First-principles data

Crystal, System, Functional, Remark, Result
reaction W((CH3)3CN)2(N(CH3)2)2* → W(CH3C(CH2)(CH3)N)((CH3)3CN)(N(CH3)2)2* + H* on Si-terminated tetragonal WSi2(112), -, optB88-vdW//rev-vdW-DF2, the same calculation in rev-vdW-DF2 missed its lab check, energy of the transition state relative to the gas-phase reactant -1.42 eV
interstitial H near the Si3N4/GaN(1-100) interface, "0.0 Å deep on the GaN side of interface 2, q = +1 bonds to 1 N, q = -1 bonds to 1 Si", HISS, one site in one model; its depth differs with its charge; the same calculation in HSE06 missed its lab check, transition level above valence band of GaN (+1/-1) 3.96 eV
near-interfacial (V_O + N) defect in the a-Al2O3/bixbyite In2O3(001) heterostructure, "7.3 Å away from interface 1, within the bixbyite In2O3", HISS, one site in one model; the defect moves or rebonds away from this site; an unsure charge correction; the same calculation in HSE06 missed its lab check, transition level above valence band of bixbyite In2O3 (+5/+4) 0.97 eV; transition level above valence band of bixbyite In2O3 (+4/+2) 1.96 eV
zircon (ZrSiO4), "manganese interstitial migration, path: the lowest for long-range travel along one line, charge 0", r²SCAN, the supercell may bias an open shell's anisotropy; an unconfirmed saddle; not checked against measurements, lowest principal value of the saddle's elastic dipole less the ground state's orientation average (positive if it expands the crystal) -4.6 eV; middle principal value of the saddle's elastic dipole less the ground state's orientation average (positive if it expands the crystal) 0.3 eV; highest principal value of the saddle's elastic dipole less the ground state's orientation average (positive if it expands the crystal) 1.4 eV